Simulation summary

[HSE06@PBE] YKF4 (space group R-3m), (11-20) surface, film 4.0 angstroms in thickness: calculated smallest direct gap = 8.614 eV